compound; symmetry; theory; electron band mass [m_e]
C10H12FNO3; P2_1; r²SCAN+rVV10; 2.30